Simulation summary

Fe2ScIrO6 (P-3m1) by r2SCAN -> magnetisation with spins free to turn 0.00 T, net moment per magnetic atom with spins free to turn 0.00 μB
Fe2MnSn (Cmcm), (100) surface by r2SCAN -> work function 4.18 eV
FeCuBaF₆ (P2₁/c, #14) by r2SCAN+U -> formation energy -2.85 eV per atom
CrAuCuO₅ (C2/m, #12) by r2SCAN+U -> net magnetic moment 0.00 μB per atom
MnFe3In4O12 (C2/c) by r2SCAN+U+rVV10 -> density 6.21 g/cm³, energy above competing phases 54 meV/atom
VTiN₂ (Pmmn, #59) by PBEsol+DMFT at 600 K -> magnetic ions' share of the states at the poorer edge of the gap by DMFT, taken as 0 if there is no gap or a wide band sets it 0.00 %
HfC₂O₆ (Pa3̄, #205) by r2SCAN+rVV10 -> volume 13.3 Å³ per atom
V₂FeCu₂KO₉ (Cmcm, #63) by r2SCAN+U (remark: the magnetic order is undecided) -> net magnetic moment 0.00 μB per atom
Sn₂CaSe₄F₂ (C2/m, #12) by r2SCAN -> formation energy -1.57 eV per atom
MoGe (P4/mmm, #123), non-spin-polarized by r2SCAN+rVV10 -> density 9.29 g/cm³, cohesive energy 5.12 eV/atom, states at Fermi level 0.305 per eV per atom
W3Se5S5 (P1) by G0W0 with spin-orbit coupling -> computed band gap 2.04 eV
GaMnCrNbC₂ (P6̄m2, #187) by r2SCAN -> shear modulus 110 GPa, Young's modulus 267 GPa